•Si≡Si2O dangling-bond center close to the interface in HfO2/nitrided SiO2/Si(001), 0.4 Å into the Si from interface 4, the lower (001) face of Si against SiO2, total charge 0, reaction: Si• + H2 → Si-H + H
functional: LC-ωPBE
remark: one path at one site in one model; the released atom ends up bonded, not free; the same calculation in HSE06 missed its lab check
initial-state energy on the reaction path, measured from the bare neutral dangling bond and isolated H2: 0.03 eV
reaction energy ΔE_r with non-interacting reactants and non-interacting products: 0.77 eV

dangling bond of C3≡Si• type near the Al2O3/4H-SiC(0001) interface, 0.8 Å into the 4H-SiC from interface 1, the Si face, (0001), of 4H-SiC against Al2O3, total charge 0, reaction: Si• + H2 → Si-H + H
functional: HSE06
remark: one path at one site in one model; this method missed its lab check
initial-state energy on the reaction path, measured from the bare neutral dangling bond and isolated H2: 0.25 eV
transition-state energy, E_TS, with the bare neutral dangling bond and H2 in the gas phase as the energy zero: 0.80 eV
E_FS − E(DB⁰) − E(H2, gas): 0.72 eV
reaction energy ΔE_r with non-interacting reactants and non-interacting products: 0.64 eV

a C dangling bond (backed by three Si) near the interface of SiO2 on the polar faces of 4H-SiC (model 3), 0.8 Å into the 4H-SiC from interface 2, the C face, (000-1), of 4H-SiC against SiO2, total charge 0, reaction: C• + H2 → C-H + H
functional: r2SCAN
remark: one path at one site in one model; the same calculation in HSE06 missed its lab check
initial-state energy on the reaction path, measured from the bare neutral dangling bond and isolated H2: 0.78 eV
transition-state energy, E_TS, with the bare neutral dangling bond and H2 in the gas phase as the energy zero: 0.84 eV
E_FS − E(DB⁰) − E(H2, gas): 0.67 eV
reaction energy ΔE_r with non-interacting reactants and non-interacting products: 0.35 eV

Si dangling bond back-bonded to three O atoms near the interface of SiO2 on Si0.75Ge0.25(110) strained to Si, 4.3 Å into the amorphous SiO2 from interface 2, total charge 0, reaction: Si• + H2 → Si-H + H
functional: r2SCAN
remark: one path at one site in one model; the reactants have a lower arrangement; the same calculation in HSE06 missed its lab check
initial-state energy on the reaction path, measured from the bare neutral dangling bond and isolated H2: 0.31 eV

•Ga≡N3 defect near the interface of SiO2 on polar-face Al0.25Ga0.75N, 0.6 Å into the Al0.25Ga0.75N from interface 1, the metal face, (0001), of Al0.25Ga0.75N against SiO2, total charge 0, reaction: Ga• + H2 → Ga-H + H
functional: HSE06
remark: one path at one site in one model; the H2 is bound to the site; the released atom ends up bonded, not free; not checked against measurements
initial-state energy on the reaction path, measured from the bare neutral dangling bond and isolated H2: -0.23 eV
transition-state energy, E_TS, with the bare neutral dangling bond and H2 in the gas phase as the energy zero: 1.07 eV
E_FS − E(DB⁰) − E(H2, gas): -0.13 eV
reaction energy ΔE_r with non-interacting reactants and non-interacting products: 1.20 eV

dangling bond on an As atom back-bonded to one As, one Ga and one In, near the interface between Al2O3 and In0.5Ga0.5As(001) terminated by As, 1.4 Å into the In0.5Ga0.5As from interface 2, the lower As-terminated (001) face of In0.5Ga0.5As against Al2O3, total charge 0, reaction: As• + H2 → As-H + H
functional: HSE06
remark: one path at one site in one model; the dangling bond's spin starts on another atom; the released atom ends up bonded, not free; not checked against measurements
initial-state energy on the reaction path, measured from the bare neutral dangling bond and isolated H2: -0.01 eV
reaction energy ΔE_r with non-interacting reactants and non-interacting products: 1.56 eV

•Si≡N3 defect near the interface of Si3N4 on polar-face Al0.25Ga0.75N, 5.1 Å into the amorphous Si3N4 from interface 2, the N face, (000-1), of Al0.25Ga0.75N against Si3N4, total charge 0, reaction: Si• + H2 → Si-H + H
functional: r2SCAN
remark: one path at one site in one model; not checked against measurements
initial-state energy on the reaction path, measured from the bare neutral dangling bond and isolated H2: 0.36 eV
transition-state energy, E_TS, with the bare neutral dangling bond and H2 in the gas phase as the energy zero: 0.76 eV
E_FS − E(DB⁰) − E(H2, gas): 0.65 eV
reaction energy ΔE_r with non-interacting reactants and non-interacting products: 0.65 eV

N DB with three Ga back bonds near the Al2O3/(0001) GaN interface, 1.1 Å into the GaN from interface 2, the N face, (000-1), of GaN against Al2O3, total charge 0, reaction: among the atoms of N• + H2, a step that breaks N-H and forms N-H
functional: HSE06
remark: one path at one site in one model; the dangling bond's spin starts on another atom; not checked against measurements
initial-state energy on the reaction path, measured from the bare neutral dangling bond and isolated H2: 0.27 eV
E_FS − E(DB⁰) − E(H2, gas): 0.27 eV
reaction energy ΔE_r with non-interacting reactants and non-interacting products: -0.29 eV

unsaturated bond on a Ge atom bonded to three other Ge atoms, close to the interface of GeO2 on Ge(001), model 2, 2.3 Å into the Ge from interface 1, total charge 0, reaction: Ge• + H2 → Ge-H + H
functional: HSE06
remark: one path at one site in one model; the released atom ends up bonded, not free; not checked against measurements
initial-state energy on the reaction path, measured from the bare neutral dangling bond and isolated H2: 0.14 eV
transition-state energy, E_TS, with the bare neutral dangling bond and H2 in the gas phase as the energy zero: 1.25 eV
reaction energy ΔE_r with non-interacting reactants and non-interacting products: 1.40 eV

Si_2O≡Si dangling bond near the Si(001)/HfO2 interface, 0.4 Å into the Si from interface 1, the upper (001) face of Si against HfO2, total charge 0, reaction: Si• + H2 → Si-H + H
functional: r2SCAN+rVV10
remark: one path at one site in one model; the released atom ends up bonded, not free; the same calculation in HSE06 missed its lab check
initial-state energy on the reaction path, measured from the bare neutral dangling bond and isolated H2: 0.07 eV
transition-state energy, E_TS, with the bare neutral dangling bond and H2 in the gas phase as the energy zero: 0.78 eV
reaction energy ΔE_r with non-interacting reactants and non-interacting products: 1.01 eV

•N≡Ga3 center near the SiO2 interface with polar GaN surfaces, 0.9 Å into the GaN from interface 2, the N face, (000-1), of GaN against SiO2, total charge 0, reaction: N• + H2 → N-H + H
functional: r2SCAN+rVV10
remark: one path at one site in one model; not checked against measurements
initial-state energy on the reaction path, measured from the bare neutral dangling bond and isolated H2: -0.11 eV
E_FS − E(DB⁰) − E(H2, gas): -0.49 eV
reaction energy ΔE_r with non-interacting reactants and non-interacting products: -0.30 eV

unsaturated bond on a Si atom bonded to three other Si atoms, close to the interface of SiO2 on Si(001), model 3, 0.8 Å into the Si from interface 2, total charge 0, reaction: Si• + H2 → Si-H + H
functional: LC-ωPBE
remark: one path at one site in one model; the same calculation in HSE06 missed its lab check
initial-state energy on the reaction path, measured from the bare neutral dangling bond and isolated H2: 0.30 eV
transition-state energy, E_TS, with the bare neutral dangling bond and H2 in the gas phase as the energy zero: 1.28 eV
reaction energy ΔE_r with non-interacting reactants and non-interacting products: 1.03 eV

Si•(Si₂Ge) dangling bond near the HfO2/SiO2/Si0.75Ge0.25(001) interface with the Si0.75Ge0.25 held to the Si in-plane lattice, 0.4 Å into the Si0.75Ge0.25 from interface 1, the upper (001) face of Si0.75Ge0.25 against SiO2, total charge 0, reaction: Si• + H2 → Si-H + H
functional: RPBE
remark: one path at one site in one model; the released atom ends up bonded, not free; the same calculation in HSE06 missed its lab check
initial-state energy on the reaction path, measured from the bare neutral dangling bond and isolated H2: 0.00 eV
reaction energy ΔE_r with non-interacting reactants and non-interacting products: 1.26 eV

a Ga dangling bond (backed by three N) near the interface of Si3N4 on GaN(1-100), 0.7 Å into the GaN from interface 1, total charge 0, reaction: Ga• + H2 → Ga-H + H
functional: HISS
remark: one path at one site in one model; not checked against measurements
initial-state energy on the reaction path, measured from the bare neutral dangling bond and isolated H2: 0.51 eV
reaction energy ΔE_r with non-interacting reactants and non-interacting products: 1.37 eV

Ga dangling bond with two As and one O back-bond near the Al2O3/Ga-terminated GaAs(001) interface, 0.5 Å into the GaAs from interface 2, the lower cation-terminated (001) face of GaAs against Al2O3, total charge 0, reaction: Ga• + H2 → Ga-H + H
functional: RPBE
remark: one path at one site in one model; the released atom ends up bonded, not free; not checked against measurements
initial-state energy on the reaction path, measured from the bare neutral dangling bond and isolated H2: 0.60 eV
transition-state energy, E_TS, with the bare neutral dangling bond and H2 in the gas phase as the energy zero: 1.31 eV
E_FS − E(DB⁰) − E(H2, gas): 1.00 eV
reaction energy ΔE_r with non-interacting reactants and non-interacting products: 1.63 eV

•Ga≡As3 defect near the HfO2/GaAs(110) interface, 1.0 Å into the GaAs from interface 2, the lower (110) face of GaAs against HfO2, total charge 0, reaction: Ga• + H2 → Ga-H + H
functional: r2SCAN
remark: one path at one site in one model; the released atom ends up bonded, not free; not checked against measurements
initial-state energy on the reaction path, measured from the bare neutral dangling bond and isolated H2: 0.30 eV
transition-state energy, E_TS, with the bare neutral dangling bond and H2 in the gas phase as the energy zero: 0.82 eV
E_FS − E(DB⁰) − E(H2, gas): 0.24 eV
reaction energy ΔE_r with non-interacting reactants and non-interacting products: 1.57 eV

a Ge dangling bond (backed by two Si and one Ge) near the interface of SiO2 on relaxed Si0.5Ge0.5(001), 1.4 Å into the Si0.5Ge0.5 from interface 1, total charge 0, reaction: Ge• + H2 → Ge-H + H
functional: r2SCAN
remark: one path at one site in one model; the released atom ends up bonded, not free; the same calculation in HSE06 missed its lab check
initial-state energy on the reaction path, measured from the bare neutral dangling bond and isolated H2: 0.19 eV
transition-state energy, E_TS, with the bare neutral dangling bond and H2 in the gas phase as the energy zero: 1.51 eV
E_FS − E(DB⁰) − E(H2, gas): 0.58 eV
reaction energy ΔE_r with non-interacting reactants and non-interacting products: 1.58 eV

a Ge dangling bond (backed by two Si and one Ge) near the interface of SiO2 on relaxed Si0.25Ge0.75(001), 1.4 Å into the Si0.25Ge0.75 from interface 1, total charge 0, reaction: Ge• + H2 → Ge-H + H
functional: r2SCAN
remark: one path at one site in one model; the released atom ends up bonded, not free; the same calculation in HSE06 missed its lab check
initial-state energy on the reaction path, measured from the bare neutral dangling bond and isolated H2: 0.14 eV
transition-state energy, E_TS, with the bare neutral dangling bond and H2 in the gas phase as the energy zero: 1.50 eV
E_FS − E(DB⁰) − E(H2, gas): 0.37 eV
reaction energy ΔE_r with non-interacting reactants and non-interacting products: 1.57 eV

a Si dangling bond (backed by three Si) near the interface of Al2O3 on Si(001), 0.5 Å into the Si from interface 2, the lower (001) face of Si against Al2O3, total charge 0, reaction: Si• + H2 → Si-H + H
functional: r2SCAN+rVV10
remark: one path at one site in one model; the released atom ends up bonded, not free; the same calculation in HSE06 missed its lab check
initial-state energy on the reaction path, measured from the bare neutral dangling bond and isolated H2: 0.01 eV
transition-state energy, E_TS, with the bare neutral dangling bond and H2 in the gas phase as the energy zero: 0.98 eV
E_FS − E(DB⁰) − E(H2, gas): 0.07 eV
reaction energy ΔE_r with non-interacting reactants and non-interacting products: 1.15 eV

a Ge dangling bond (backed by three Ge) near the interface of SiO2 on Ge(001), 1.1 Å into the Ge from interface 2, total charge 0, reaction: Ge• + H2 → Ge-H + H
functional: RPBE
remark: one path at one site in one model; not checked against measurements
initial-state energy on the reaction path, measured from the bare neutral dangling bond and isolated H2: 0.02 eV
reaction energy ΔE_r with non-interacting reactants and non-interacting products: 1.77 eV

DB_In (back bonds to 2 As + 1 O) near the HfO2/InAs interface on the In-terminated (001) face of InAs, 0.3 Å into the InAs from interface 1, the upper cation-terminated (001) face of InAs against HfO2, total charge 0, reaction: In• + H2 → In-H + H
functional: HSE06
remark: one path at one site in one model; the released atom ends up bonded, not free; not checked against measurements
initial-state energy on the reaction path, measured from the bare neutral dangling bond and isolated H2: 0.23 eV
transition-state energy, E_TS, with the bare neutral dangling bond and H2 in the gas phase as the energy zero: 1.66 eV
E_FS − E(DB⁰) − E(H2, gas): 1.42 eV
reaction energy ΔE_r with non-interacting reactants and non-interacting products: 1.95 eV

Si4O5N2 on (001)-oriented Si, Si dangling bond (backed by three Si, a model of the Pb1 centre) near the interface, 1.0 Å into the Si from interface 2, total charge 0, reaction: Si• + H2 → Si-H + H
functional: LC-ωPBE
remark: one path at one site in one model; the released atom ends up bonded, not free; the same calculation in HSE06 missed its lab check
initial-state energy on the reaction path, measured from the bare neutral dangling bond and isolated H2: 0.40 eV
transition-state energy, E_TS, with the bare neutral dangling bond and H2 in the gas phase as the energy zero: 1.53 eV
E_FS − E(DB⁰) − E(H2, gas): 0.92 eV
reaction energy ΔE_r with non-interacting reactants and non-interacting products: 1.07 eV

N DB with three Ga back bonds near the Al2SiO5/(0001) GaN interface, 1.0 Å into the GaN from interface 2, the N face, (000-1), of GaN against Al2SiO5, total charge 0, reaction: N• + H2 → N-H + H
functional: r2SCAN+rVV10
remark: one path at one site in one model; not checked against measurements
initial-state energy on the reaction path, measured from the bare neutral dangling bond and isolated H2: 0.02 eV
transition-state energy, E_TS, with the bare neutral dangling bond and H2 in the gas phase as the energy zero: 0.23 eV
E_FS − E(DB⁰) − E(H2, gas): -0.35 eV
reaction energy ΔE_r with non-interacting reactants and non-interacting products: -0.18 eV